harmonic transition-state theory on optB88-vdW//rev-vdW-DF2 run on reaction Rh(MeCp)* → Rh(cyclo[C(CH2)CHCHCHCH])* + H* on Rh(111) (remark: the same calculation in rev-vdW-DF2 missed its lab check on barriers; an adsorbate's ring lies on the surface, and has nearly left its metal) finished: log10 of the backward rate constant in s⁻¹ (300 °C, per site at unit coverages) = 4.8
harmonic transition-state theory on r²SCAN+rVV10//rev-vdW-DF2 run on dissociation of adsorbed Si₂H₆ into adsorbed SiH₃SiH₂ and H on Cl-covered, Si-terminated tetragonal WSi₂(112) (8.0 Cl nm⁻²), surface cell area 1.24 nm² (remark: the same calculation in rev-vdW-DF2 missed its lab check on clean surfaces' barriers; the surface itself rearranges; the layer rearranges into a lower form than its reference; the layer rearranges into a higher form than its reference, and a lower one may exist; the layer has a lower arrangement that the search missed; the saddle has no imaginary mode on a rigid slab; may include a further rebuilding of the surface) finished: log10 of the backward rate constant in s⁻¹ (300 °C, per site at unit coverages) = 10.9
harmonic transition-state theory on r²SCAN+rVV10//rev-vdW-DF2 run on the reaction CH3OH* → CH2OH* + H* on Ru(10-15) precovered with 5.9 C2H5 per nm², 1.35 nm² cell (remark: the same calculation in rev-vdW-DF2 missed its lab check on clean surfaces' barriers; the layer rearranges into a higher form than its reference, and a lower one may exist; the layer rearranges into a lower form than its reference; the layer has a lower arrangement that the search missed; the barrier may be too high, as the path starts above the reactants' lowest state; the search may have missed a lower arrangement of the layer) finished: log10 of the backward rate constant in s⁻¹ (300 °C, per site at unit coverages) = 2.8
harmonic transition-state theory on rev-vdW-DF2 run on surface step Ir(cyclo[CH₂CH₂CHCHCH₂CHCHCH])(C5H4Et)* → Ir(C5H4Et)* + cyclo[CH₂CH₂CHCHCH₂CHCHCH]* on Ir(100) (remark: this method missed its lab check on barriers; DFT didn't follow the whole path) finished: log10 of the backward rate constant in s⁻¹ (300 °C, per site at unit coverages) = -8.3